{"formula": "RbSrSb", "sg": "P4/nmm", "xc": "TM", "calculated min. direct gap [eV]": 1.410}
{"formula": "SrO2", "case": "(100) film, about 10 Å thick, with Se for the outermost O", "xc": "optB86b-vdW", "ionization potential [eV]": 5.13}
{"formula": "HfB(100) surface", "sg": "Cmcm", "case": "10.5 Å thick layer", "xc": "HSE06 hybrid DFT", "remark": "doubtful: it includes the strain energy of another functional's geometry", "surface energy per unit area [J/m^2]": 3.07}
{"formula": "LaMnSbO6", "sg": "P312", "xc": "vdW-DF-cx", "maximum local spin moment [μ_B]": 2.599}
{"formula": "Ag14GaGe", "sg": "Amm2", "case": "neutral Ag vacancy (V_Ag) (site 3 of 7), simulation box of 32 atoms", "xc": "GGA-PBEsol", "DOS within ~0.4 eV of EF [states/eV per atom]": 0.294}
{"formula": "TaAl(101) surface", "sg": "I41/amd", "case": "10.7 Å thick layer", "xc": "PET-OMAD-S (machine-learned potential)", "surface energy per unit area [J/m^2]": 2.26}
{"formula": "Rb2NiCl5", "sg": "I4mm", "xc": "r²SCAN+rVV10", "cell volume per atom [A^3/atom]": 28.3}
{"formula": "Ir3InAl2(110) surface", "sg": "P4/mmm", "case": "6.3 Å thick layer", "xc": "HSE06 hybrid DFT", "WF [eV]": 4.84}